DFT results

1. Sc3Au2In (P4/mmm): r2SCAN permittivity at 633 nm (ε1) -0.80, permittivity at 633 nm (ε2) 14
2. Y2NbRu2 (Immm): r2SCAN permittivity at 633 nm (ε1) -2.1, permittivity at 633 nm (ε2) 22
3. intermetallic ZrCu4Al (P6/mmm, no. 191): r2SCAN permittivity at 633 nm (ε1) -7.0, permittivity at 633 nm (ε2) 11
4. Y6GeSe5 (C2/m, no. 12): r2SCAN permittivity at 633 nm (ε1) 1.3, permittivity at 633 nm (ε2) 1.8
5. titanium tin sulfide (TiSnS2) (P3m1, no. 156): r2SCAN+rVV10 permittivity at 633 nm (ε1) -2.9, permittivity at 633 nm (ε2) 12
6. barium iridium gallium germanide (BaIr2GaGe) (I4mm, no. 107): r2SCAN permittivity at 633 nm (ε1) 3.0, permittivity at 633 nm (ε2) 15
7. LaGaGe (Cc): r2SCAN permittivity at 633 nm (ε1) 1.6, permittivity at 633 nm (ε2) 16
8. ZrAgGaAl (Pmmm): r2SCAN permittivity at 633 nm (ε1) 5.9, permittivity at 633 nm (ε2) 17
9. intermetallic Sc3TiIr4 (P4/mmm, no. 123): r2SCAN permittivity at 633 nm (ε1) -2.3, permittivity at 633 nm (ε2) 18
10. intermetallic Mg2Pd2Bi (P4/mbm, no. 127): r2SCAN permittivity at 633 nm (ε1) -18, permittivity at 633 nm (ε2) 18
11. CaAg2P2 (I4/mmm): r2SCAN permittivity at 633 nm (ε1) 4.5, permittivity at 633 nm (ε2) 13
12. Sc6CO2N3 (C2/m, no. 12): r2SCAN permittivity at 633 nm (ε1) 5.9, permittivity at 633 nm (ε2) 1.5
13. intermetallic Cu2Ag5Au5 (C2/m, no. 12): r2SCAN permittivity at 633 nm (ε1) -13, permittivity at 633 nm (ε2) 2.8
14. rhodium palladium boride (Rh2PdB2) (Cc, no. 9): r2SCAN permittivity at 633 nm (ε1) -1.2, permittivity at 633 nm (ε2) 15
15. La2IrPdP2O2 (P-4m2): r2SCAN permittivity at 633 nm (ε1) 7.0, permittivity at 633 nm (ε2) 1.2
16. intermetallic Y5ScRu6 (Immm, no. 71): r2SCAN permittivity at 633 nm (ε1) 0.62, permittivity at 633 nm (ε2) 11